| Formula | Symmetry | Case | Functional | Result |
|---|---|---|---|---|
| SrCaHf2O6 | Pmc21 | - | HISS | computed band gap 6.88 eV |
| Ag2In4Ti | P4/mmm, no. 123 | - | DFT-r2SCAN | formation energy -0.10 eV per atom |
| Mg2NiO3 | Immm, no. 71 | -1% axial strain in the [100] direction | r²SCAN+rVV10 | magnetic moment 0.00 μB per atom |
| CGaTi3 | Cmcm, no. 63 | -0.8% axial strain in the [001] direction | DFT-HSE06 | density of states within about 0.2 eV of the Fermi level 0.456 states/eV per atom; energy relative to the unstrained cell 0.916 meV/atom; uniaxial stress, positive in tension -2.654 GPa |